First-principles data

When TlK2Te2 (Ibam) is calculated with r²SCAN+rVV10, the occupation n_3p per K atom is 6.0, the normalized first moment of the occupied K 3p projected density of states about E_F is -14.61 eV, the occupation n_6s per Tl atom is 1.6, the normalized first moment of the occupied Tl 6s projected density of states about E_F is -5.68 eV, the occupation n_6p per Tl atom is 1.6 and the occupation n_5s per Te atom is 1.8.

We ran r2SCAN on BiGaRh2Nb2 (I-42d) and found that its occupation n_4p per Ga atom is 2.3, its Ga 4p-band center vs. VBM (occupied states) is -2.09 eV, its occupation n_6s per Bi atom is 1.6, its Bi 6s-band center vs. VBM (occupied states) is -11.76 eV, its occupation n_6p per Bi atom is 3.4 and its Bi 6p-band center vs. VBM (occupied states) is -3.47 eV.

We ran r²SCAN+rVV10 on C12H12N6O2 (P21/c) and found that its occupation n_2p per N atom is 3.4 and its N 2p-band center vs. VBM (occupied states) is -3.75 eV.

We ran r2SCAN on FePdPt2 (R3m) and found that its occupation n_3d per Fe atom is 6.5, its normalized first moment of the occupied Fe 3d projected density of states about E_F is -3.42 eV, its occupation n_4d per Pd atom is 9.3, its normalized first moment of the occupied Pd 4d projected density of states about E_F is -2.43 eV, its occupation n_5d per Pt atom is 9.0 and its normalized first moment of the occupied Pt 5d projected density of states about E_F is -3.61 eV.